Simulation summary

Q: What does DFT (r2SCAN) give for the cupric oxide (101) surface (space group #131) (t_film = 5.0 Å) (remark: doubtful: it includes the strain energy of another functional's geometry)?
A: The E_surf is 0.68 J/m^2.

Q: What does DFT (PBE) give for the (100) surface of MnVP2 (space group Pmn21) (9.2 Å film) (remark: doubtful: it includes the strain energy of another functional's geometry)?
A: The E_surf is 2.00 J/m^2.

Task: estimate the r2SCAN+D3(BJ)-ATM result for the BaScO2I (100) surface (space group #63) (t_film = 12.1 Å) (remark: doubtful: it includes the strain energy of another functional's geometry).
Answer: E_surf 1.16 J/m^2

Q: What does optB86b-vdW give for the (100) surface of ZrTiGe2Si2 (space group C2) (10.9 Å film) (remark: doubtful: it includes the strain energy of another functional's geometry)?
A: The E_surf is 1.75 J/m^2.

Q: What does SevenNet-0 (machine-learned potential) give for the ordered NbAs0.5P0.5 (100) surface (space group #44) (t_film = 8.4 Å)?
A: The E_surf is 1.95 J/m^2.

Task: estimate the DFT (PBE) result for the ordered LiCl0.5Br0.5 (110) surface (space group #123) (t_film = 5.3 Å).
Answer: E_surf 0.07 J/m^2

Q: What does PET-MAD-S 1.6 (machine-learned potential) give for the tetragonal germanium arsenide (100) surface (t_film = 13.1 Å)?
A: The E_surf is 0.56 J/m^2.

Task: estimate the DFT (PBE) result for the ordered Hg0.5Cd0.5 (11-20) surface (space group #166) (t_film = 3.5 Å).
Answer: E_surf 0.29 J/m^2

Q: What does DFT (PBEsol) give for the LaBiOSe2 (100) surface (space group #129) (t_film = 6.2 Å)?
A: The E_surf is 0.69 J/m^2.

Task: estimate the MACE-MPA-0 (machine-learned potential) result for the η2-AlCu (100) surface (t_film = 11.0 Å).
Answer: E_surf 1.42 J/m^2

Q: What does PET-OMat-S (machine-learned potential) give for the Y2Sc3AlN6 (010) surface (space group #12) (t_film = 4.9 Å)?
A: The E_surf is 2.36 J/m^2.

Q: What does rigid-ion Morse (force field) give for the h-BN-type magnesium oxide (0001) surface (t_film = 6.3 Å)?
A: The E_surf is 0.88 J/m^2.
Measurements on MgO (phase not stated) find a surface energy of 1.2 J/m² (single crystal, effective cleavage initiation energy, approximate mean, precracked and tested at 77 K, double-cantilever beam cleavage).

Task: estimate the non-SCC DFTB (tight binding) result for the α-quartz silica (0001) surface (space group #152) (t_film = 5.5 Å).
Answer: E_surf 1.60 J/m^2
In experiments on SiO2 (quartz, P3121), the mean surface energy is 0.78 J/m² (powder).

Task: estimate the revPBE result for the Cu2Al3 (0001) surface (space group #164) (t_film = 20.2 Å) (remark: doubtful: it includes the strain energy of another functional's geometry).
Answer: E_surf 1.02 J/m^2

Task: estimate the DFT (r2SCAN) result for the TaNbCN (11-20) surface (space group #156) (t_film = 6.0 Å).
Answer: E_surf 3.01 J/m^2

Q: What does DFT (PBEsol) give for the hcp scandium (10-10) surface (t_film = 5.7 Å)?
A: The E_surf is 1.25 J/m^2.